{"compound": "In7AlSb8", "space_group": "No. 1", "system": "neutral antimony vacancy (VSb) (site 4 of 8), 32-atom simulation cell, with respect to the elemental phases", "method": "r2SCAN+D4", "remark": "doubtful", "energy of formation [eV]": 3.00}
{"compound": "defect chalcopyrite HgAl2S4", "system": "neutral sulfur vacancy (VS), 35-atom simulation cell, with respect to the elemental phases", "method": "DFT-PBEsol", "energy of formation [eV]": 2.42}
{"compound": "Fe2Co5Si", "space_group": "No. 55", "system": "neutral silicon-on-iron antisite (SiFe), 32-atom simulation cell, with respect to the elemental phases", "method": "DFT-PBEsol", "energy of formation [eV]": -1.62}
{"compound": "Ca3LaSn12", "space_group": "No. 123", "system": "neutral nitrogen at an interstitial site (N_i), 32-atom simulation cell, with respect to the elemental phases", "method": "SOGGA", "remark": "doubtful: it includes the strain energy of another functional's geometry", "energy of formation [eV]": 0.70}
{"compound": "TiMo3S7Se", "space_group": "No. 6", "system": "neutral molybdenum vacancy (VMo) (next to 4 S and 2 Se), 24-atom simulation cell, with respect to the elemental phases", "method": "HSE06+D3(BJ)", "remark": "doubtful: it includes the strain energy of another functional's geometry", "energy of formation [eV]": 6.55}
{"compound": "AgCuHgGeTe4", "space_group": "No. 82", "system": "neutral silver vacancy (VAg), 32-atom simulation cell, with respect to the elemental phases", "method": "r2SCAN+SOC", "remark": "doubtful: it includes the strain energy of another functional's geometry", "energy of formation [eV]": 0.38}
{"compound": "Ta2Nb4CN5", "space_group": "No. 12", "system": "neutral niobium vacancy (VNb) (next to 6 N), 36-atom simulation cell, with respect to the elemental phases", "method": "DFT-HSE06", "remark": "doubtful: it includes the strain energy of another functional's geometry", "energy of formation [eV]": 2.58}
{"compound": "Ta5As2P3", "space_group": "No. 187", "system": "neutral phosphorus vacancy (VP) (site 2 of 2), 30-atom simulation cell, with respect to the elemental phases", "method": "DFT-HSE06", "remark": "doubtful: it includes the strain energy of another functional's geometry", "energy of formation [eV]": 5.05}